First-principles data

Q: What does r²SCAN give for Cu4Au2Al [I4/mmm]?
A: The EFG V_zz (Cu) is 2.70 ×10²¹ V/m², the EFG asymmetry parameter η at the Cu site is 0.68, the modulus of the copper nuclear quadrupole coupling e²Qq/h is 14.4 MHz, the max. NQR freq. (Cu) is 7.71 MHz, the EFG V_zz (Al) is 0.60 ×10²¹ V/m² and the EFG asymmetry parameter η at the Al site is 0.00.

Task: estimate the r2SCAN+U+rVV10 result for FeI2F2 [Cmmm].
Answer: Fe 3d PDOS per atom integrated over occupied states 5.8, band center ε_3d − E_F of occupied Fe states -6.61 eV, I 5p PDOS per atom integrated over occupied states 5.0, band center ε_5p − E_F of occupied I states -2.66 eV, F 2p PDOS per atom integrated over occupied states 5.7 and band center ε_2p − E_F of occupied F states -4.16 eV

Task: estimate the r2SCAN+rVV10 shifted to the HSE06 gap result for KAgZnSe2 [Cmme].
Answer: calculated optical absorption onset relative to E_g 0.74 eV, E_onset (direct absorption, α = 10/μm) 3.39 eV, direct absorption coefficient at 589 nm 0.00 per μm and ideal solar cell efficiency for a 0.5 μm thick absorber with direct absorption only 4.2 %

Task: estimate the r²SCAN result for Mn2Ni3Zn [P4/mmm].
Answer: imaginary part of the interband dielectric function at 0.5 eV 29, imaginary part of the interband dielectric function at 0.75 eV 20, imaginary part of the interband dielectric function at 1 eV 15, imaginary part of the interband dielectric function at 1.25 eV 14, imaginary part of the interband dielectric function at 1.5 eV 17 and imaginary part of the interband dielectric function at 2 eV 14

Task: estimate the r²SCAN result for NbPt3 [P21/m] (remark: metallic, and in good metals electrons carry most of the heat).
Answer: B/G ratio 2.54, compressional wave velocity 4.80 km/s, shear-wave speed c_s 2.44 km/s, average speed of sound 2.73 km/s, Debye temperature 325 K and minimum lattice contribution to the thermal conductivity 0.86 W/m·K

Task: estimate the r²SCAN result for Ti3Ni2Si3 [Cmcm].
Answer: ρλ product along the least favorable axis 22.2 ×10⁻¹⁶ Ω m²

Task: estimate the r²SCAN result for HfPtAuZn [F-43m] (remark: metallic, and in good metals electrons carry most of the heat).
Answer: B/G ratio 10.8, compressional wave velocity 3.51 km/s, shear-wave speed c_s 1.01 km/s, average speed of sound 1.15 km/s, Debye temperature 133 K and minimum lattice contribution to the thermal conductivity 0.47 W/m·K

Task: estimate the r²SCAN result for KAc(CN2)2 [I422].
Answer: shortest C–N bond length 1.23 Å, shortest Ac–N bond length 2.81 Å and shortest K–N bond length 2.81 Å

Task: estimate the r²SCAN result for AuVSe2 [P63/mmc].
Answer: magnetic moment per atom 0.00 μB per atom

Task: estimate the r2SCAN+rVV10 result for Tl2Zn2PuTe4 [C2/m].
Answer: calculated band gap 0.00 eV

Q: What does r²SCAN give for the 151Eu Mössbauer spectrum of Eu6TeO12 [R-3]?
A: The δ_IS (Eu, rel. to EuF3) is 1.1 mm/s.

Q: What does r2SCAN+rVV10 give for K2CeUTe4 [P2/m]?
A: The volume is 37.4 Å3/atom.

Q: What does r²SCAN give for Y8Pd2Pt [C2/m]?
A: The θ_CW is 54 K.

Q: What does r²SCAN give for LaAu3Ga4 [P4/mmm]?
A: The K_0 is 96 GPa.

Q: What does r2SCAN+rVV10 give for Bi2Sn3Te2S4 [R-3m]?
A: The shortest Sn–S bond length is 2.89 Å, the shortest Bi–S bond length is 3.01 Å and the shortest Bi–Te bond length is 3.01 Å.

Q: What does r2SCAN+rVV10 give for C22H14O [P-1]?
A: The EFG V_zz (O) is 15.0 ×10²¹ V/m², the EFG asymmetry parameter η at the O site is 0.57, the modulus of the oxygen nuclear quadrupole coupling e²Qq/h is 9.29 MHz and the max. NQR freq. (O) is 2.64 MHz.